First-principles data

r2SCAN with HSE06 band edges gives substitutional P on the Se site in marcasite-type iron diselenide (No. 58) (remark: further charges may be stable) a ZPL of the conduction-band-to-defect transition (initial charge state 0) of 0.86 eV, a structural relaxation energy after a defect of charge 0 captures an electron of 0.30 eV, an average vibrational quantum for electron capture by a centre of charge 0 of 31 meV, a Huang–Rhys factor (lower bound) for electron capture in the 0 charge state of 9.6, a classical nonradiative multiphonon (NMP) barrier for electron capture in charge state 0 of 0.27 eV and an emission peak energy for radiative electron capture in charge state 0 of 0.56 eV.